1. BiSb₂SeY₄ (#10): r2SCAN+rVV10 plasma frequency 3.54 eV, rms Fermi velocity 7.44 ×10⁵ m/s, resistivity times mean free path 29.3 ×10⁻¹⁶ Ω m², lowest plasma frequency 3.52 eV, highest plasma frequency 3.55 eV, resistivity times mean free path along best axis 28.8 ×10⁻¹⁶ Ω m²
2. C₁₆H₁₃BrO₄ (#2): HSE06 calculated band gap 3.5 eV
3. CeZnB5O10 (P21/c): HSE06 sizes of the largest moments within atomic spheres (Ce) 0.94 μB
4. CaMgIr (P-62m): r2SCAN volume 21 Å³ per atom
5. O₆PuRb₃Tl₂ (#12): r2SCAN net moment 0.1 μB per atom
6. K5UBr8 (I-4): r2SCAN+U band centre from the valence band top (filled shells, Br 4p) -2.86 eV
7. NbRu₃Ti₄ (#47): r2SCAN energy of formation -0.6 eV per atom
8. Bi₄O₁₁Ru₂ (#2): r2SCAN elastic constant (C11) 204 GPa, elastic constant (C12) 81.4 GPa, elastic constant (C13) 49.7 GPa, elastic constant (C22) 243 GPa, elastic constant (C23) 61.4 GPa, elastic constant (C33) 184 GPa
9. GePt₉Sc₂ (#123): r2SCAN states at the Fermi level per eV per atom of its element (Sc 3d) 0.14, states at the Fermi level per eV per atom of its element (Pt 5d) 0.64, states at the Fermi level per eV per atom of its element (Ge 4s) 0.013, states at the Fermi level per eV per atom of its element (Ge 4p) 0.12
10. AgCa₂Sr (#62): r2SCAN calculated band gap 0.0 eV
11. AlSb₂Sr₆ (#189): r2SCAN+rVV10 resistivity times mean free path along worst axis 116 ×10⁻¹⁶ Ω m², spin polarisation of current 95 %
12. Tb(SO4)F·H2O (P21/c): r2SCAN field gradient Vzz (S) -0.60 ×10²¹ V/m², field gradient's asymmetry (S) 0.99, quadrupole coupling size (S) 1.01 MHz, highest NQR line (S) 0.584 MHz, field gradient Vzz (F) 4.26 ×10²¹ V/m², field gradient's asymmetry (F) 0.69